LAK with a full core hole on r2SCAN geometries predicts that an O atom (neighbours Zn at 1.90 Å (which has 4 O), Zn at 1.90 Å (4 O), Zn at 1.91 Å (4 O)) in amorphous oxide of Ga and Zn in the atomic ratio 1:2 (defect-free quenched configuration #3, spectral broadening 1 eV, measured ZnO peak used as the energy calibration standard) (remark: not checked against measurements; a learned potential made the glass) has a peak cross-section of the O K-edge absorption (1st of 3 peaks) of 0.80 Mb, a peak cross-section of the O K-edge absorption (2nd of 3 peaks) of 0.87 Mb and a peak cross-section of the O K-edge absorption (3rd of 3 peaks) of 0.48 Mb. LAK with a full core hole on r2SCAN geometries predicts that an O atom (neighbours Zn at 1.92 Å (which has 4 O), In at 2.04 Å (4 O), In at 2.11 Å (5 O); 3.0 Å from the defect) at an O vacancy (charge 0; the missing O was bonded to 2 In and 1 Ga; nearest metals Ga at 1.6 Å, In at 1.8 Å, In at 2.4 Å, Ga at 3.4 Å and In at 3.6 Å) in amorphous InGaZnO4 of low density (4.75 g/cm³) (1 eV broadening, energy scale calibrated to ZnO's measured peak) (remark: not checked against measurements; a learned potential made the glass) has a peak cross-section of the O K-edge absorption (1st of 3 peaks) of 0.94 Mb, a peak cross-section of the O K-edge absorption (2nd of 3 peaks) of 0.63 Mb and a peak cross-section of the O K-edge absorption (3rd of 3 peaks) of 0.38 Mb. LAK with a full core hole on r2SCAN geometries gives an O atom (neighbours Ga at 1.91 Å (which has 5 O), In at 2.08 Å (5 O), In at 2.12 Å (6 O)) in amorphous In-Ga-Zn oxide (In:Ga:Zn = 3:2:1) (defect-free, quenched sample 3, 1 eV broadening, energy scale calibrated to ZnO's measured peak) (remark: not checked against measurements; a learned potential made the glass) a peak cross-section of the O K-edge absorption (1st of 3 peaks) of 1.12 Mb, a peak cross-section of the O K-edge absorption (2nd of 3 peaks) of 0.71 Mb and a peak cross-section of the O K-edge absorption (3rd of 3 peaks) of 0.38 Mb. r2SCAN with half a core hole gives an O atom (of a hydroxyl; neighbours Ga at 2.04 Å (which has 6 O), In at 2.32 Å (5 O), In at 2.39 Å (6 O); H at 0.971 Å; 0.97 Å from the defect) at interstitial H (charge +1; as a hydroxyl; nearest metals Ga at 2.4 Å, In at 2.6 Å, Ga at 2.9 Å, In at 2.9 Å and In at 3.1 Å) in amorphous oxide of In and Ga in the atomic ratio 2:1 (spectral broadening 1 eV, measured ZnO peak used as the energy calibration standard) (remark: not checked against measurements; a learned potential made the glass) a peak cross-section of the O K-edge absorption (1st of 3 peaks) of 1.13 Mb, a peak cross-section of the O K-edge absorption (2nd of 3 peaks) of 0.96 Mb and a peak cross-section of the O K-edge absorption (3rd of 3 peaks) of 0.94 Mb. r2SCAN with a full core hole predicts that an O atom (neighbours Ga at 1.95 Å (which has 4 O), Ga at 1.99 Å (4 O), Zn at 2.11 Å (5 O), In at 2.33 Å (5 O); 1.64 Å from the defect) at an O vacancy (charge +2; the missing O was bonded to 2 In, 1 Ga and 1 Zn; nearest metals Ga at 1.6 Å, Zn at 1.9 Å, In at 2.5 Å, In at 2.7 Å and In at 3.3 Å) in a-In–Ga–Zn–O with cation ratio In:Ga:Zn = 2:1:2 (spectral broadening 1 eV, measured ZnO peak used as the energy calibration standard) (remark: not checked against measurements; a learned potential made the glass; includes a lasting rearrangement of the glass) has a peak cross-section of the O K-edge absorption (1st of 2 peaks) of 1.23 Mb and a peak cross-section of the O K-edge absorption (2nd of 2 peaks) of 0.62 Mb. r2SCAN with a full core hole gives an O atom (neighbours Ga at 1.87 Å (which has 4 O), Zn at 2.03 Å (4 O), In at 2.06 Å (3 O), Zn at 2.17 Å (4 O); 3.27 Å from the defect) at an O vacancy (charge +2; the missing O was bonded to 2 In and 2 Zn; nearest metals In at 2.4 Å, In at 2.4 Å, Zn at 2.6 Å, Zn at 3.4 Å and Zn at 3.5 Å) in a-In–Ga–Zn–O with cation ratio In:Ga:Zn = 2:1:3 (spectral broadening 1 eV, measured ZnO peak used as the energy calibration standard) (remark: not checked against measurements; a learned potential made the glass) a peak cross-section of the O K-edge absorption (1st of 4 peaks) of 0.37 Mb, a peak cross-section of the O K-edge absorption (2nd of 4 peaks) of 0.79 Mb, a peak cross-section of the O K-edge absorption (3rd of 4 peaks) of 1.00 Mb and a peak cross-section of the O K-edge absorption (4th of 4 peaks) of 0.73 Mb. r2SCAN with half a core hole gives an O atom (of a hydroxyl; neighbours Zn at 1.99 Å (which has 4 O), In at 2.27 Å (6 O), In at 2.36 Å (6 O); H at 0.967 Å; 0.97 Å from the defect) at interstitial H (charge +1; as a hydroxyl; nearest metals Zn at 2.4 Å, In at 2.6 Å, In at 2.7 Å, Zn at 2.9 Å and Zn at 3.0 Å) in amorphous In-Ga-Zn oxide (In:Ga:Zn = 1:1:2) (1 eV broadening, energy scale calibrated to ZnO's measured peak) (remark: not checked against measurements; a learned potential made the glass) a peak cross-section of the O K-edge absorption (1st of 4 peaks) of 0.99 Mb, a peak cross-section of the O K-edge absorption (2nd of 4 peaks) of 0.95 Mb, a peak cross-section of the O K-edge absorption (3rd of 4 peaks) of 0.93 Mb and a peak cross-section of the O K-edge absorption (4th of 4 peaks) of 0.50 Mb. LAK with a full core hole on r2SCAN geometries predicts that an O atom (neighbours In at 2.08 Å (which has 4 O), In at 2.22 Å (6 O), In at 2.25 Å (6 O), In at 2.31 Å (5 O)) in amorphous oxide of In and Zn in the atomic ratio 2:1 (defect-free quenched configuration #8, spectral broadening 1 eV, measured ZnO peak used as the energy calibration standard) (remark: not checked against measurements; a learned potential made the glass) has a peak cross-section of the O K-edge absorption (1st of 3 peaks) of 0.97 Mb, a peak cross-section of the O K-edge absorption (2nd of 3 peaks) of 0.72 Mb and a peak cross-section of the O K-edge absorption (3rd of 3 peaks) of 0.40 Mb. r2SCAN with half a core hole predicts that an O atom (neighbours Ga at 1.86 Å (which has 4 O), In at 2.23 Å (5 O), In at 2.26 Å (6 O), In at 2.59 Å (6 O); 2.4 Å from the defect) at an O vacancy (charge +2; the missing O was bonded to 3 In and 1 Ga; nearest metals In at 1.9 Å, In at 2.2 Å, Ga at 2.4 Å, In at 2.6 Å and In at 3.3 Å) in amorphous oxide of In and Ga in the atomic ratio 3:1 (spectral broadening 1 eV, measured ZnO peak used as the energy calibration standard) (remark: not checked against measurements; a learned potential made the glass) has a peak cross-section of the O K-edge absorption (1st of 3 peaks) of 1.46 Mb, a peak cross-section of the O K-edge absorption (2nd of 3 peaks) of 0.92 Mb and a peak cross-section of the O K-edge absorption (3rd of 3 peaks) of 0.45 Mb. r2SCAN with half a core hole gives an O atom (neighbours Ga at 1.81 Å (which has 4 O), Ga at 1.83 Å (4 O), Ga at 2.23 Å (5 O)) in amorphous Ga-Zn oxide (Ga:Zn = 5:1) (defect-free, quenched sample 6, 1 eV broadening, energy scale calibrated to ZnO's measured peak) (remark: not checked against measurements; a learned potential made the glass) a peak cross-section of the O K-edge absorption (1st of 4 peaks) of 1.11 Mb, a peak cross-section of the O K-edge absorption (2nd of 4 peaks) of 0.96 Mb, a peak cross-section of the O K-edge absorption (3rd of 4 peaks) of 0.81 Mb and a peak cross-section of the O K-edge absorption (4th of 4 peaks) of 0.42 Mb. LAK with a full core hole on r2SCAN geometries gives an O atom (neighbours In at 2.09 Å (which has 5 O), In at 2.13 Å (5 O), In at 2.22 Å (6 O), In at 2.60 Å (6 O)) in amorphous In-Ga-Zn oxide (In:Ga:Zn = 10:1:1) (defect-free, quenched sample 6, 1 eV broadening, energy scale calibrated to ZnO's measured peak) (remark: not checked against measurements; a learned potential made the glass) a peak cross-section of the O K-edge absorption (1st of 3 peaks) of 0.74 Mb, a peak cross-section of the O K-edge absorption (2nd of 3 peaks) of 0.99 Mb and a peak cross-section of the O K-edge absorption (3rd of 3 peaks) of 0.93 Mb. LAK with a full core hole on r2SCAN geometries predicts that an O atom (neighbours Ga at 1.84 Å (which has 4 O), Zn at 1.90 Å (4 O), Zn at 1.96 Å (4 O)) in amorphous oxide of Ga and Zn in the atomic ratio 1:1 (defect-free quenched configuration #5, spectral broadening 1 eV, measured ZnO peak used as the energy calibration standard) (remark: not checked against measurements; a learned potential made the glass) has a peak cross-section of the O K-edge absorption (1st of 3 peaks) of 1.08 Mb, a peak cross-section of the O K-edge absorption (2nd of 3 peaks) of 0.88 Mb and a peak cross-section of the O K-edge absorption (3rd of 3 peaks) of 0.44 Mb. LAK with a full core hole on r2SCAN geometries gives an O atom (neighbours Ga at 2.04 Å (which has 5 O), Zn at 2.06 Å (4 O), In at 2.11 Å (4 O), In at 2.26 Å (6 O); 2.77 Å from the defect) at an O vacancy (charge +2; the missing O was bonded to 1 In, 1 Ga and 1 Zn; nearest metals In at 2.3 Å, Zn at 2.7 Å, Zn at 2.7 Å, Ga at 3.2 Å and Ga at 3.4 Å) in amorphous In-Ga-Zn oxide (In:Ga:Zn = 4:2:3) (1 eV broadening, energy scale calibrated to ZnO's measured peak) (remark: not checked against measurements; a learned potential made the glass; includes a lasting rearrangement of the glass) a peak cross-section of the O K-edge absorption (1st of 4 peaks) of 0.31 Mb, a peak cross-section of the O K-edge absorption (2nd of 4 peaks) of 0.91 Mb, a peak cross-section of the O K-edge absorption (3rd of 4 peaks) of 0.71 Mb and a peak cross-section of the O K-edge absorption (4th of 4 peaks) of 0.48 Mb. r2SCAN with half a core hole gives an O atom (neighbours Zn at 1.99 Å (which has 4 O), In at 2.14 Å (6 O), In at 2.23 Å (6 O), In at 2.25 Å (5 O)) in a-In–Ga–Zn–O with cation ratio In:Ga:Zn = 3:1:2 (defect-free quenched configuration #5, spectral broadening 1 eV, measured ZnO peak used as the energy calibration standard) (remark: not checked against measurements; a learned potential made the glass) a peak cross-section of the O K-edge absorption (1st of 3 peaks) of 1.24 Mb, a peak cross-section of the O K-edge absorption (2nd of 3 peaks) of 1.12 Mb and a peak cross-section of the O K-edge absorption (3rd of 3 peaks) of 0.47 Mb. LAK with a full core hole on r2SCAN geometries gives an O atom (neighbours Ga at 1.85 Å (which has 4 O), Zn at 1.94 Å (4 O), In at 2.14 Å (6 O)) in a-In–Ga–Zn–O with cation ratio In:Ga:Zn = 5:1:6 (defect-free quenched configuration #7, spectral broadening 1 eV, measured ZnO peak used as the energy calibration standard) (remark: not checked against measurements; a learned potential made the glass) a peak cross-section of the O K-edge absorption (1st of 2 peaks) of 1.08 Mb and a peak cross-section of the O K-edge absorption (2nd of 2 peaks) of 0.89 Mb. LAK with a full core hole on r2SCAN geometries predicts that an O atom (neighbours Ga at 1.84 Å (which has 4 O), Ga at 1.91 Å (4 O), Ga at 2.01 Å (3 O); 2.95 Å from the defect) at an O vacancy (charge 0; the missing O was bonded to 3 Ga; nearest metals Ga at 1.4 Å, Ga at 1.5 Å, Ga at 2.3 Å, Ga at 3.3 Å and Ga at 3.3 Å) in non-crystalline Ga2O3 (spectral broadening 1 eV, measured ZnO peak used as the energy calibration standard) (remark: not checked against measurements; a learned potential made the glass) has a peak cross-section of the O K-edge absorption (1st of 3 peaks) of 1.26 Mb, a peak cross-section of the O K-edge absorption (2nd of 3 peaks) of 0.66 Mb and a peak cross-section of the O K-edge absorption (3rd of 3 peaks) of 0.64 Mb. r2SCAN with a full core hole predicts that an O atom (neighbours Ga at 1.85 Å (which has 4 O), Ga at 1.87 Å (4 O), Ga at 1.92 Å (4 O); 3.99 Å from the defect) at an O vacancy (charge +2; the missing O was bonded to 2 Ga and 1 Zn; nearest metals Ga at 2.1 Å, Zn at 2.1 Å, Ga at 2.5 Å, Zn at 2.8 Å and Ga at 3.1 Å) in amorphous oxide of Ga and Zn in the atomic ratio 2:1 (spectral broadening 1 eV, measured ZnO peak used as the energy calibration standard) (remark: not checked against measurements; a learned potential made the glass; includes a lasting rearrangement of the glass) has a peak cross-section of the O K-edge absorption (1st of 2 peaks) of 1.23 Mb and a peak cross-section of the O K-edge absorption (2nd of 2 peaks) of 0.50 Mb. r2SCAN with half a core hole predicts that an O atom (neighbours Ga at 1.91 Å (which has 4 O), Ga at 1.95 Å (4 O), In at 2.15 Å (5 O); 1.7 Å from the defect) at an O vacancy (charge +2; the missing O was bonded to 1 In and 2 Ga; nearest metals Ga at 1.8 Å, In at 2.1 Å, Ga at 2.6 Å, Ga at 3.2 Å and In at 3.3 Å) in amorphous In-Ga oxide (In:Ga = 1:2) (1 eV broadening, energy scale calibrated to ZnO's measured peak) (remark: not checked against measurements; a learned potential made the glass; includes a lasting rearrangement of the glass) has a peak cross-section of the O K-edge absorption (1st of 3 peaks) of 1.23 Mb, a peak cross-section of the O K-edge absorption (2nd of 3 peaks) of 0.99 Mb and a peak cross-section of the O K-edge absorption (3rd of 3 peaks) of 0.54 Mb. LAK with a full core hole on r2SCAN geometries predicts that an O atom (neighbours Ga at 1.90 Å (which has 6 O), Ga at 2.00 Å (6 O), In at 2.14 Å (5 O)) in a-In–Ga–Zn–O with cation ratio In:Ga:Zn = 1:4:1 (defect-free quenched configuration #2, spectral broadening 1 eV, measured ZnO peak used as the energy calibration standard) (remark: not checked against measurements; a learned potential made the glass) has a peak cross-section of the O K-edge absorption (1st of 3 peaks) of 0.95 Mb, a peak cross-section of the O K-edge absorption (2nd of 3 peaks) of 1.01 Mb and a peak cross-section of the O K-edge absorption (3rd of 3 peaks) of 0.38 Mb. r2SCAN with a full core hole predicts that an O atom (neighbours Ga at 1.82 Å (which has 4 O), Zn at 1.97 Å (4 O), In at 2.11 Å (5 O)) in amorphous In-Ga-Zn oxide (In:Ga:Zn = 3:1:1) (defect-free, quenched sample 7, 1 eV broadening, energy scale calibrated to ZnO's measured peak) (remark: not checked against measurements; a learned potential made the glass) has a peak cross-section of the O K-edge absorption (1st of 3 peaks) of 0.97 Mb, a peak cross-section of the O K-edge absorption (2nd of 3 peaks) of 1.01 Mb and a peak cross-section of the O K-edge absorption (3rd of 3 peaks) of 0.49 Mb. LAK with a full core hole on r2SCAN geometries predicts that an O atom (neighbours In at 2.05 Å (which has 6 O), In at 2.05 Å (5 O), In at 2.15 Å (6 O)) in amorphous In2O3 (defect-free, quenched sample 6, 1 eV broadening, energy scale calibrated to ZnO's measured peak) (remark: not checked against measurements; a learned potential made the glass) has a peak cross-section of the O K-edge absorption (1st of 3 peaks) of 0.79 Mb, a peak cross-section of the O K-edge absorption (2nd of 3 peaks) of 0.88 Mb and a peak cross-section of the O K-edge absorption (3rd of 3 peaks) of 0.48 Mb. r2SCAN with half a core hole predicts that an O atom (neighbours Zn at 1.91 Å (which has 3 O), In at 2.11 Å (6 O), Zn at 2.13 Å (4 O), Zn at 2.18 Å (4 O); 2.73 Å from the defect) at an O vacancy (charge +2; the missing O was bonded to 4 Zn; nearest metals Zn at 1.5 Å, Zn at 1.9 Å, Zn at 2.8 Å, Zn at 2.9 Å and Zn at 3.0 Å) in amorphous oxide of In and Zn in the atomic ratio 1:3 (spectral broadening 1 eV, measured ZnO peak used as the energy calibration standard) (remark: not checked against measurements; a learned potential made the glass; includes a lasting rearrangement of the glass) has a peak cross-section of the O K-edge absorption (1st of 2 peaks) of 1.25 Mb and a peak cross-section of the O K-edge absorption (2nd of 2 peaks) of 0.46 Mb. LAK with a full core hole on r2SCAN geometries gives an O atom (neighbours Zn at 2.03 Å (which has 5 O), Zn at 2.06 Å (5 O), In at 2.08 Å (5 O), In at 2.32 Å (5 O)) in a-In–Ga–Zn–O with cation ratio In:Ga:Zn = 5:1:3 (defect-free quenched configuration #6, spectral broadening 1 eV, measured ZnO peak used as the energy calibration standard) (remark: not checked against measurements; a learned potential made the glass) a peak cross-section of the O K-edge absorption (1st of 4 peaks) of 0.91 Mb, a peak cross-section of the O K-edge absorption (2nd of 4 peaks) of 0.69 Mb, a peak cross-section of the O K-edge absorption (3rd of 4 peaks) of 0.64 Mb and a peak cross-section of the O K-edge absorption (4th of 4 peaks) of 0.45 Mb. r2SCAN with half a core hole gives the mean spectrum of 8 random O atoms in amorphous In-Zn oxide (In:Zn = 1:2) (defect-free, quenched sample 7, 1 eV broadening, energy scale calibrated to ZnO's measured peak) (remark: not checked against measurements; a learned potential made the glass) a peak cross-section of the O K-edge absorption (1st of 2 peaks) of 0.98 Mb and a peak cross-section of the O K-edge absorption (2nd of 2 peaks) of 0.99 Mb. r2SCAN with half a core hole predicts that an O atom (of a hydroxyl; neighbours Zn at 1.99 Å (which has 4 O), Zn at 2.09 Å (4 O), Zn at 2.10 Å (4 O); H at 0.968 Å; 0.97 Å from the defect) at interstitial H (charge +1; as a hydroxyl; nearest metals Zn at 2.4 Å, Zn at 2.6 Å, Zn at 2.6 Å, Zn at 3.0 Å and Ga at 3.0 Å) in amorphous oxide of Ga and Zn in the atomic ratio 1:5 (spectral broadening 1 eV, measured ZnO peak used as the energy calibration standard) (remark: not checked against measurements; a learned potential made the glass) has a peak cross-section of the O K-edge absorption (1st of 2 peaks) of 1.33 Mb and a peak cross-section of the O K-edge absorption (2nd of 2 peaks) of 0.44 Mb. LAK with a full core hole on r2SCAN geometries predicts that an O atom (neighbours Ga at 1.88 Å (which has 4 O), In at 2.13 Å (5 O), In at 2.17 Å (6 O); 2.78 Å from the defect) at an O vacancy (charge +2; the missing O was bonded to 2 In, 1 Ga and 1 Zn; nearest metals In at 2.0 Å, Zn at 2.0 Å, In at 2.4 Å, Ga at 2.6 Å and Ga at 3.6 Å) in a-In–Ga–Zn–O with cation ratio In:Ga:Zn = 2:3:1 (spectral broadening 1 eV, measured ZnO peak used as the energy calibration standard) (remark: not checked against measurements; a learned potential made the glass) has a peak cross-section of the O K-edge absorption (1st of 4 peaks) of 0.84 Mb, a peak cross-section of the O K-edge absorption (2nd of 4 peaks) of 0.77 Mb, a peak cross-section of the O K-edge absorption (3rd of 4 peaks) of 0.75 Mb and a peak cross-section of the O K-edge absorption (4th of 4 peaks) of 0.39 Mb. r2SCAN with a full core hole predicts that an O atom (neighbours Ga at 1.80 Å (which has 4 O), Zn at 2.07 Å (5 O), In at 2.12 Å (5 O)) in amorphous In-Ga-Zn oxide (In:Ga:Zn = 2:1:1) (defect-free, quenched sample 6, 1 eV broadening, energy scale calibrated to ZnO's measured peak) (remark: not checked against measurements; a learned potential made the glass) has a peak cross-section of the O K-edge absorption (1st of 2 peaks) of 1.23 Mb and a peak cross-section of the O K-edge absorption (2nd of 2 peaks) of 0.74 Mb. LAK with a full core hole on r2SCAN geometries predicts that an O atom (neighbours Ga at 1.81 Å (which has 4 O), Ga at 1.82 Å (4 O)) in amorphous oxide of In and Ga in the atomic ratio 1:5 (defect-free quenched configuration #8, spectral broadening 1 eV, measured ZnO peak used as the energy calibration standard) (remark: not checked against measurements; a learned potential made the glass) has a peak cross-section of the O K-edge absorption (1st of 5 peaks) of 0.96 Mb, a peak cross-section of the O K-edge absorption (2nd of 5 peaks) of 0.74 Mb, a peak cross-section of the O K-edge absorption (3rd of 5 peaks) of 0.61 Mb, a peak cross-section of the O K-edge absorption (4th of 5 peaks) of 0.53 Mb and a peak cross-section of the O K-edge absorption (5th of 5 peaks) of 0.50 Mb. r2SCAN with half a core hole gives an O atom (of a hydroxyl; neighbours In at 2.16 Å (which has 5 O), In at 2.24 Å (6 O), In at 2.30 Å (6 O); H at 1.020 Å; 1.02 Å from the defect) at interstitial H (charge +1; as a hydroxyl; nearest metals In at 2.3 Å, In at 2.6 Å, In at 2.7 Å, In at 2.7 Å and Ga at 3.0 Å) in a-In–Ga–Zn–O with cation ratio In:Ga:Zn = 2:2:1 (spectral broadening 1 eV, measured ZnO peak used as the energy calibration standard) (remark: not checked against measurements; a learned potential made the glass; includes a lasting rearrangement of the glass) a peak cross-section of the O K-edge absorption (1st of 3 peaks) of 1.08 Mb, a peak cross-section of the O K-edge absorption (2nd of 3 peaks) of 1.40 Mb and a peak cross-section of the O K-edge absorption (3rd of 3 peaks) of 0.52 Mb.